HSE06 predicts that In2Al6Sb5As3 in P3m1, No. 156 has a theoretical bandgap energy of 0.37 eV.
HSE06 gives AlB2-type BaGa2 in P6/mmm a theoretical bandgap energy of 0.00 eV.
HSE06 predicts that Pt3Ag7 in C2/m, No. 12 (+1.5% (001) biaxial strain, out-of-plane dimension fixed) has a theoretical bandgap energy of 0.00 eV.
HSE06 gives Heusler Ni2CuSn (+2% axial strain in the [110] direction) a theoretical bandgap energy of 0.00 eV.
PBEsol+DMFT gives CrPt2In in P4/mmm, No. 123 (-1.2% biaxial strain parallel to (001)) a theoretical bandgap energy of 0.00 eV.
HISS gives SiTe in C2 (+1% uniaxial strain along [100]) a theoretical bandgap energy of 0.95 eV. In experiments on unstrained SiTe (amorphous), the optical gap is 1.24 eV (mobility edge to mobility edge transition, pump-probe reflectivity).
PBEsol gives SrMnZnAs in P4/nmm, No. 129 (cell parameters taken from SrMnZnP) a theoretical bandgap energy of 0.00 eV.
PBEsol gives Ge3Pb5 in Fmm2, No. 42 a theoretical bandgap energy of 0.00 eV.